r2SCAN run on rhombohedral LiFeO3 (R-3, rhombohedral), substitutional Co impurity at the Fe site (Co_Fe), substitution level 1/8 finished: total spin moment per cell = 1 Bohr magnetons, maximum site-projected spin moment = 2.463 Bohr magnetons
LDA run on tetragonal CaZrIr2 (P4/mmm, tetragonal), neutral Zr antisite on the Ir site (Zr_Ir), 32-atom supercell, elemental reference states (remark: doubtful: it includes the strain energy of another functional's geometry) finished: E_form = 2.04 eV